DFT results

Task: estimate the BEEF-vdW result for a neutral tungsten-site vacancy (next to 4 Ti and 4 W) in cubic TiTaW₂ [F-43m] (32-atom supercell, elemental reference states) (remark: doubtful: it includes the strain energy of another functional's geometry).
Answer: energy of formation 3.59 eV

Q: What does r²SCAN give for hafnium at the calcium position in monoclinic Sr₅Ca₂ [C2/m] (substituted fraction x = 1/8)?
A: The density of electronic states g(E) within roughly 0.4 eV on either side of the Fermi level is 1.300 states/eV per atom.

Task: estimate the rev-vdW-DF2 result for TiNbRu6 [P4/mmm].
Answer: density of electronic states g(E) within roughly 0.4 eV on either side of the Fermi level 1.174 states/eV per atom

Task: estimate the r²SCAN+SOC result for orthorhombic Hf₂Ag₅Au₃ [Amm2] (remark: doubtful: it includes the strain energy of another functional's geometry).
Answer: alloy formation enthalpy from the I4/mmm parent compounds HfAu₄ and HfAg₄ -4.705 meV per atom

Task: estimate the r²SCAN result for the (010) surface plane of monoclinic Ba₂Al [C2/m] (4.5 Å slab).
Answer: mean nearest-neighbour distance 3.076 angstrom, slab thickness between the outermost nuclei 3.457 angstrom and shortest interatomic distance 2.566 angstrom

Q: What does DFT-LDA give for arsenic at the tellurium position (site 1 of 7) in trigonal ordered WS₀.₂₅Te₁.₇₅ [P3m1] (substituted fraction x = 1/28) (remark: doubtful: it includes the strain energy of another functional's geometry)?
A: The energy of substitution is 0.69 eV.

Q: What does HSE give for cubic TaRuCoGa [F-43m] (remark: doubtful: it includes the strain energy of another functional's geometry)?
A: The formation energy per atom is -0.56 eV/atom.

Task: estimate the PET-OMAD-S (machine-learned potential) result for lithium at the copper position (next to 10 Cu and 2 Rh) in tetragonal RhCu₈ [I4/mmm] (substituted fraction x = 1/24).
Answer: energy of substitution -0.19 eV